DFT results

According to DFT-PBEsol, the band of the antisymmetric deformation of SiH3 bonded to Si (2 modes per cell) at the reacting site after the step SiH4(g) → SiH3* + H* (at the two atoms of one dimer (bare Si and bare Si)) on adsorbate-free Si(001)-(2x1) (in-plane cell area of 2.4 nm²) (remark: not checked against measurements; the product may have lower forms) has an out-of-plane IR intensity per cell of 2.7 km/mol.
At the r2SCAN+rVV10 level, the band of the C-H stretch of CH2 bonded to C and N (mixed with the antisymmetric C-H stretch of CH2 bonded to two C; the highest in wavenumber of 3 such; 2 modes per cell) at the reacting site after the step O-H* + SiMe3(NC4H8) → O-SiMe2(NC4H8)* + CH4 on a-SiO$_{2}$ surface at a coverage of 4.1 OH/nm² (in-plane cell area of 1.5 nm²) (remark: not checked against measurements; one small patch, and a learned potential made the glass; the product may have lower forms) shows an out-of-plane IR intensity per cell of 2.8 km/mol.
According to DFT-PBEsol, the band of the C-H stretch of CH3 bonded to Si (the higher in wavenumber of 2 such; one mode per cell) at the reacting site after the step SiMe3(NMe2) → SiMe3* + NMe2* on bare (0001) surface of β-Si$_{3}$N$_{4}$ (in-plane cell area of 1.5 nm²) (remark: not checked against measurements; the product may have lower forms) has an out-of-plane IR intensity per cell of 0.0 km/mol.